DFT results

Task: estimate the r2SCAN molecular dynamics result for the recoil ejection of HfBr from the surface of reconstructed clean m-HfO2(001) surface, subsequently with O exchanged for 2 Br (2.8 per nm²) (15.04 eV kick of the HfBr group as a whole away from the surface along its normal, attached through 3 Hf-O and 1 Hf-Br bonds, Hf 2.47 Å below the topmost atom, 1.06 nm² cell at 0 K, one trajectory, fragment = kicked atoms with any co-departing ligands, minus dropped ones) (remark: may be off, as the trajectory didn't conserve energy well).
Answer: upward displacement of the departing fragment at t = 16.01 fs 0.53 Å, upward displacement of the departing fragment at t = 32.74 fs 1.02 Å, upward displacement of the departing fragment at t = 53.48 fs 1.54 Å, upward displacement of the departing fragment at t = 76.13 fs 2.01 Å, upward displacement of the departing fragment at t = 106.55 fs 2.51 Å and upward displacement of the departing fragment at t = 145.48 fs 3.02 Å